Calculated properties

| crystal | system | method | remark | result |
|---|---|---|---|---|
| N in place of C at the interface of Ti(0001) on 4H-SiC(0001) | 3.05×10¹⁴ per cm² | hybrid DFT (HSE06) | the cell has a built-in field; an idealized interface; the same calculation in r2SCAN failed its lab check on Si and Ge | electron SBH 0.60 eV; Schottky barrier height to p-type material, φ_Bp 2.54 eV |
| α-MoGe2(001)/monoclinic Zn3Mo2O9(001) | - | r2SCAN+rVV10 with HSE06 band edges | this method failed a lab check: a barrier's change between two metals on one substrate | electron barrier height 1.26 eV; hole barrier height 3.14 eV |